Simulation summary

| formula | theory | work of separation [J/m^2] | shortest interatomic distance across the interface [Å] | contact potential difference [eV] |
|---|---|---|---|---|
| cubic MgAu(100) on a cubic CoSi(100) substrate | r²SCAN+rVV10 | 2.34 | 2.37 | 0.194 |